Computed values

a free-standing Hf0.5Zr0.5O2 slab (parent phase: tetragonal P42/nmc, orientation: (112), cation layers: 8) (3 NH-for-O substitution(s) per 37 Å² surface cell on each side, layer-by-layer Hf/Zr ordering, indices of the 3.6 × 3.6 × 5.2 Å bulk cell) was studied in LDA on r2SCAN+rVV10 geometries (remark: not checked against measurements; it may have no barrier to the lower form; only metastable), where its surface energy (mean of both faces, relative to the crystal and free NH3 and H2O at 0 K) equals 2.88 J/m² and its energy relative to the bulk monoclinic (P21/c) phase and free NH3 and H2O at 0 K equals 909.2 meV per cation.